DFT results

The etch step *CuF + *F → CuF2(g) (the Cu is an adatom, and takes F from the terrace) on Cu(111) with 1.1×10¹⁴ cm⁻² F adsorbed on the terrace (simulation cell with a 0.88 nm² cross-section parallel to the surface) was studied in rev-vdW-DF2//r2SCAN+rVV10 (remark: not checked against measurements), where its energy change of the surface reaction up to the adsorbed products, without desorption equals -0.37 eV.